monoclinic hafnium(IV) oxide (P2$_{1}$/c, No. 14), $\mathrm{Se_{O}}$, O site in a shell of 3 Hf, mean radius 2.08 Å, charge states +6 and +5 with net moments of 0 μB and 1 μB respectively, the +5 state being metastable | HSE (remark: it has rearranged away from the named sites; one charge is never the lowest (negative U); an unsure charge correction; the host also self-traps holes; such energies were too low in their lab check) | vertical photoionization energy for hole emission from charge state +6: 3.31 eV
hexagonal lanthanum sesquioxide (P$\bar{3}$m1, No. 164), $\mathrm{Vac_{La}}$, net spin moment: 1 μB for charge 0, 0 μB for charge -1, metastable defect configuration for charge -1 | HSE (remark: the same atoms are lower as another defect; the host also self-traps holes; such energies were too low in their lab check) | vertical photoionization energy for hole emission from charge state 0: 2.69 eV
hafnon (hafnium(IV) silicate), $\mathrm{Vac_{O}}$, total magnetic moment 0 μB for q = 0 and 1 μB for q = -1 | HSE (remark: one charge is never the lowest (negative U); such energies were too low in their lab check) | E$_{opt}$ (vertical), electron photoionization to the conduction band from charge -1: 2.47 eV | vertical transition energy for radiative hole capture, initial charge state -1: 4.77 eV
beta-gallium sesquioxide, $\mathrm{Vac_{O}}$–$\mathrm{Vac_{O}}$ complex, first O site 3-coordinate by Ga, mean 1.91 Å, second O site 3-coordinate by Ga, mean 1.87 Å, spin-only moments 0 μB (charge +2) and 1 μB (charge +1) | HISS (remark: one charge is never the lowest (negative U); such values missed their lab check) | E$_{opt}$ (vertical), electron photoionization to the conduction band from charge +1: 2.54 eV
wurtzite gallium mononitride (P6$_{3}$mc, No. 186), $\mathrm{Pt_{Ga}}$, total magnetic moment 2 μB for q = -1 and 1 μB for q = -2 | HSE (remark: such energies were too low in their lab check) | E$_{opt}$ (vertical), electron photoionization to the conduction band from charge -2: 0.98 eV | vertical transition energy for radiative hole capture, initial charge state -2: 2.23 eV
monoclinic zirconium(IV) oxide (P2$_{1}$/c, No. 14), $\mathrm{Re_{Zr}}$, net spin moment: 2 μB for charge -1, 1 μB for charge -2, metastable defect configuration for charge -1 | r²SCAN (remark: one charge is never the lowest (negative U); the spin is unsure; such energies were too low in their lab check) | E$_{opt}$ (vertical), electron photoionization to the conduction band from charge -2: 1.04 eV
4H-carborundum, $\mathrm{B_{i}}$, net spin moment: 0 μB for charge +3, 1 μB for charge +2, metastable defect configuration for charge +2 | HISS (remark: such values missed their lab check) | E$_{opt}$ (vertical), electron photoionization to the conduction band from charge +2: 2.97 eV | vertical transition energy for radiative hole capture, initial charge state +2: 0.71 eV
diamond cubic Si (Fd-3m), Te on Si's site next to a vacancy of Si, net spin 2 μB at charge 0 and 1 μB at charge -1 | HISS (remark: the spin is unsure; such values missed their lab check) | E$_{opt}$ (vertical), electron photoionization to the conduction band from charge -1: 0.35 eV | vertical transition energy for radiative hole capture, initial charge state -1: 1.07 eV
α-quartz SiO2 (P3221), Br on O's site, net spin 0 μB at charge +1 and 1 μB at charge 0 | HSE (remark: such energies were too low in their lab check) | E$_{opt}$ (vertical), electron photoionization to the conduction band from charge 0: 5.50 eV | vertical transition energy for radiative hole capture, initial charge state 0: 2.32 eV
wurtzite aluminium nitride, $\mathrm{N_{Al}}$, net spin moment: 1 μB for charge -3, 0 μB for charge -4, metastable defect configuration for charge -3 | HISS (remark: an unsure charge correction; such values missed their lab check) | E$_{opt}$ (vertical), electron photoionization to the conduction band from charge -4: 2.77 eV | vertical transition energy for radiative hole capture, initial charge state -4: 3.85 eV
monoclinic InGaZnO$_{4}$ (indium gallium zinc oxide) (P2/m, No. 10), $\mathrm{W_{In}}$–$\mathrm{H_{i}}$ complex, cation-ordered structure, In site coordinated by 6 O, average distance 2.19 Å, total magnetic moment 1 μB for q = +3 and 2 μB for q = +2 | r²SCAN (remark: the pair isn't bound at some charges; such energies were too low in their lab check) | E$_{opt}$ (vertical), electron photoionization to the conduction band from charge +2: 1.03 eV | vertical transition energy for radiative hole capture, initial charge state +2: 0.76 eV
β-trisilicon tetranitride, $\mathrm{H_{i}}$, net spin moment: 0 μB for charge +1, 1 μB for charge 0, metastable defect configuration for charge 0 | DD-r2SCAN (remark: one charge is never the lowest (negative U); such values missed their lab check) | E$_{opt}$ (vertical), electron photoionization to the conduction band from charge 0: 3.08 eV | vertical transition energy for radiative hole capture, initial charge state 0: 3.87 eV
α-aluminum(III) oxide (R$\bar{3}$c, No. 167), $\mathrm{Sb_{Al}}$, net spin moment: 1 μB for charge -3, 0 μB for charge -4, metastable defect configuration for charge -3 | r²SCAN (remark: one charge is never the lowest (negative U); an unsure charge correction; such energies were too low in their lab check) | E$_{opt}$ (vertical), electron photoionization to the conduction band from charge -4: 2.07 eV | vertical transition energy for radiative hole capture, initial charge state -4: 5.08 eV
CuAu-I ordered In$_{0.5}$Ga$_{0.5}$As (P$\bar{4}$m2, No. 115), $\mathrm{Vac_{Ga}}$, total magnetic moment 0 μB for q = -1 and 1 μB for q = -2 | r²SCAN (remark: the spin is unsure; may be a broken-symmetry spin state; depends on the cell's size; such energies were too low in their lab check) | vertical photoionization energy for hole emission from charge state -1: 0.29 eV
bixbyite diindium trioxide, $\mathrm{Vac_{In}}$, In site in a shell of 6 O, mean radius 2.19 Å, charge states -1 and -2 with net moments of 0 μB and 1 μB respectively, the -1 state being metastable | HSE (remark: one charge is never the lowest (negative U); a lower electronic state was found; the host also self-traps holes; such energies were too low in their lab check) | vertical photoionization energy for hole emission from charge state -1: 0.67 eV